An ordered monolayer of the phosphonic acid C10H6F17O3P (R-PO(OH)2 → RPO3H* + ½ H2, R = 1H,1H,2H,2H-perfluorodecyl) on bare (0001) surface of θ-TaN ending in an Ta layer was studied in BEEF-vdW on rev-vdW-DF2 geometries (remark: this kind of calculation missed its lab check; at one density or more, a head's P has sunk onto the metal, so it's no plain phosphonate; at one density or more, a packing that reacted further is lower, so the layer may not last; at one density or more, a proton has passed between the heads, so the equation gives their average form), where its packing density with the lowest energy per molecule (out of 2.69, 3.36 and 3.84) equals 3.84 molecules/nm².
An O atom (bonded to 4 Zn; 3.30 Å from the defect) at an O vacancy holding one H (charge -1; as H on metal; the missing O was bonded to 1 Ga and 3 Zn; nearest metals Ga at 1.8 Å, Zn at 1.9 Å, Zn at 2.5 Å, Zn at 2.9 Å and Zn at 3.3 Å) in amorphous In-Ga-Zn oxide (In:Ga:Zn = 2:1:3) was studied in LAK on r2SCAN geometries (remark: such values missed their lab check; a learned potential made the glass; it may ionize in a larger cell; metals trap two of the electrons, and in HSE06 such forms are almost never as stable as charge +1), where its quadrupole coupling C_Q of ¹⁷O equals 2.62 MHz.
the reaction Si2H6* → 2 SiH3* on Co/Si-terminated CoSi(100) precovered with 1.9 (Cp) per nm² (1.56 nm² cell) was studied in rev-vdW-DF2 (remark: this method missed its lab check on clean surfaces' barriers; the clean surface's value is doubtful; the clean surface's cell may differ in width), where its energy of the transition state less that on the clean surface, both relative to the gas equals -0.01 eV.
Au on C's site in C (Fd-3m) (net spin 3 μB at charge 0 and 2 μB at charge -1) was studied in HISS (remark: such values missed their lab check), where its vertical emission energy if radiative (electron capture at charge 0) equals 1.99 eV, its vertical photoionization energy (electron release from charge -1) equals 2.38 eV, its vertical emission energy if radiative (hole capture at charge -1) equals 3.64 eV and its vertical photoionization energy (hole release from charge 0) equals 4.03 eV.